Computed values

| Formula | Symmetry | Case | Functional | Remark | Result |
|---|---|---|---|---|---|
| (10-10) surface of GaN with one NH2 group bonded to each outermost gallium and one hydrogen atom to each outermost nitrogen | - | band of the rock of NH2 bonded to Ga (4 modes per cell) at the reacting site before the step N-H* + HfCl4 → N-HfCl3* + HCl, in-plane cell area of 1.0 nm² | rev-vdW-DF2 | not checked against measurements | infrared intensity (per cell, field normal to the surface) 1.0 km/mol |
| amorphous phase of In-Ga-Zn-O with 1:1:2 cation stoichiometry | - | H atom (neighbours Ga at 1.90 Å (which has 4 O), Zn at 2.02 Å (4 O), In at 2.05 Å (3 O); nearest O at 2.50 and 2.64 Å) at an O vacancy holding one H (charge 0; as H on metal; the missing O was bonded to 1 In, 1 Ga and 2 Zn; nearest metals In at 1.6 Å, Zn at 2.3 Å, Zn at 2.4 Å, Ga at 2.4 Å and Ga at 3.5 Å) | r²SCAN | not checked against measurements; a learned potential made the glass; this form is never the stable one in HSE06 | isotropic ¹H hyperfine coupling 221 MHz; principal ¹H hyperfine value (smallest in size) 215 MHz; principal ¹H hyperfine value (middle in size) 217 MHz; principal ¹H hyperfine value (largest in size) 230 MHz |
| ordered Hf0.5Zr0.5O2 | #7 | Pt_Hf, polar orthorhombic phase, Hf and Zr in alternate (001) planes, charge -3, spin 1/2, about C1 symmetry, nucleus: Zr with 7 O at 2.07 to 2.32 Å, 3.9 Å from the atom with the most spin | HSE06 | hardly checked against measurements for such a metal; this charge is never the stable one; the isotropic part is numerically unsure by about 3 MHz; the isotropic part lacks core polarization | principal ⁹¹Zr hyperfine value (smallest in size) -4.37 MHz; principal ⁹¹Zr hyperfine value (middle in size) -5.13 MHz; principal ⁹¹Zr hyperfine value (largest in size) -9.41 MHz |
| *(CH3)2NNH2 → *CH3N(CH2)NH2 + *H on Ru(0001) predosed with fluorine to 11.8 atoms nm⁻² | - | in-plane cell area 1.02 nm² | harmonic transition-state theory on RPBE//rev-vdW-DF2 | the barrier may be too high, as the path starts above the reactants' lowest state; any barrier to entering the layer is left out; may be too fast, as any rise to the separated fragments isn't counted | log10 of the reaction probability per collision from the gas (300 °C, if the layer doesn't block it) -12.1 |